First-principles data

Br (one atom) on suspended Stone-Wales-defective graphene | r2SCAN+rVV10 (remark: r2SCAN+rVV10 missed the one such barrier measured; bonds of the sheet break open; the atom probably desorbs more easily than it passes) | E_a for sheet penetration from the landing site: 7.45 eV
Re/1H-WS₂ free-standing monolayer with two adjacent top-face S monovacancies (one Re atom) | RPBE on r2SCAN+rVV10 geometries (remark: not checked against measurements; from below, a trap on the path costs more to leave; assumes that the spin changes freely) | crossing barrier from the upper face to the lower face, with the landed adatom as initial state: 3.81 eV | out-of-plane diffusion barrier across the sheet from the bottom side, from the landing site: 2.71 eV
single Cd atom on freestanding 1H-MoTe₂ monolayer with an Te divacancy formed by removing the top and bottom Te atoms of one column | RPBE on r2SCAN+rVV10 geometries (remark: not checked against measurements; may not be converged; a trap on the path costs more to leave) | barrier to cross the sheet from its landing position: 0.85 eV
one Re atom on free-standing monolayer 1T-PtSe2 with one Pt vacancy | RPBE on r2SCAN+rVV10 geometries (remark: not checked against measurements; the top is a crossing of two electronic states; a trap on the path costs more to leave; from below, a trap on the path costs more to leave; this method shows no barrier at that structure) | crossing barrier from the upper face to the lower face, with the landed adatom as initial state: -0.01 eV
one O atom on free-standing graphene with a six-atom hole (one ring) whose 6 rim atoms are replaced by O | r2SCAN+rVV10 (remark: r2SCAN+rVV10 missed the one such barrier measured; the top is that of leaving the landing site, not of the opening itself; assumes that the spin changes freely; changing places with one of the sheet's atoms may be far easier) | E_a for sheet penetration from the landing site: 3.21 eV
lone rhenium atom on a free-standing one-layer GaS membrane with one missing S atom in the top face | rev-vdW-DF2 on r2SCAN+rVV10 geometries (remark: not checked against measurements; the top is a crossing of two electronic states; a trap on the path costs more to leave; from below, a trap on the path costs more to leave; the highest hop lies on one face, not in the crossing; leaving the opening costs more) | crossing barrier from the upper face to the lower face, with the landed adatom as initial state: 3.08 eV | out-of-plane diffusion barrier across the sheet from the bottom side, from the landing site: 0.23 eV
one Nb atom on free-standing monolayer 1H-MoSe2 with one Se vacancy in the upper face | rev-vdW-DF2 on r2SCAN+rVV10 geometries (remark: not checked against measurements; from below, a trap on the path costs more to leave; the highest hop lies on one face, not in the crossing; assumes that the spin changes freely) | crossing barrier from the upper face to the lower face, with the landed adatom as initial state: 3.90 eV | out-of-plane diffusion barrier across the sheet from the bottom side, from the landing site: 0.57 eV
one Cd atom on suspended single-layer 1T-HfS₂ with a closest-spaced pair of V_S, one per face | rev-vdW-DF2 on r2SCAN+rVV10 geometries (remark: not checked against measurements) | barrier to cross the sheet from its landing position: 1.85 eV
one Sc atom on free-standing monolayer 1H-MoSe2 with O in place of one Se of the upper face | HSE06+rVV10 on r2SCAN+rVV10 geometries (remark: not checked against measurements; a trap on the path costs more to leave; from below, a trap on the path costs more to leave) | crossing barrier from the upper face to the lower face, with the landed adatom as initial state: 2.34 eV | out-of-plane diffusion barrier across the sheet from the bottom side, from the landing site: 0.85 eV
lone niobium atom on a free-standing one-layer GaSe membrane with one missing Se atom in the top face | r2SCAN+rVV10 (remark: not checked against measurements; a trap on the path costs more to leave; from below, a trap on the path costs more to leave; assumes that the spin changes freely; leaving the opening costs more) | crossing barrier from the upper face to the lower face, with the landed adatom as initial state: 2.23 eV
one Si atom on suspended monolayer hexagonal BN with a single B vacancy, its 3 rim atoms substituted with O | HSE06-D3(BJ) on r2SCAN+rVV10 geometries (remark: r2SCAN+rVV10 missed the one such barrier measured; bonds of the sheet break open; the atom probably desorbs more easily than it passes; partly strain, at r2SCAN+rVV10's lattice constant) | E_a for sheet penetration from the landing site: 2.18 eV
one F atom on free-standing graphene with a single C vacancy whose 3 rim atoms are replaced by N | rev-vdW-DF2 on r2SCAN+rVV10 geometries (remark: r2SCAN+rVV10 missed the one such barrier measured; the atom probably desorbs more easily than it passes; partly strain, at r2SCAN+rVV10's lattice constant) | E_a for sheet penetration from the landing site: 3.86 eV | activation energy for passage through the sheet from the lowest-energy site: 3.86 eV
one Nb atom on suspended single-layer 1T-TiS₂ with a closest-spaced pair of V_S, one per face | r2SCAN+rVV10 (remark: not checked against measurements; the empty opening is metastable; a trap on the path costs more to leave; assumes that the spin changes freely) | barrier to cross the sheet from its landing position: 0.63 eV
one Sr atom on a substrate-free 1T-ZrS₂ single layer with an isolated S vacancy in the upper atomic plane of S | HSE06+rVV10 on r2SCAN+rVV10 geometries (remark: not checked against measurements; assumes that the spin changes freely) | crossing barrier from the upper face to the lower face, with the landed adatom as initial state: 3.44 eV | out-of-plane diffusion barrier across the sheet from the bottom side, from the landing site: 3.44 eV | through-plane migration barrier across the sheet from the deepest site: 3.56 eV
Cr adatom on free-standing single-layer 1H-MoS₂ under 2% biaxial tensile strain, with one S vacancy in the top face and one in the bottom face as close as possible | HSE06+rVV10 on r2SCAN+rVV10 geometries (remark: not checked against measurements; the top is a crossing of two electronic states; assumes that the spin changes freely) | barrier to cross the sheet from its landing position: 2.74 eV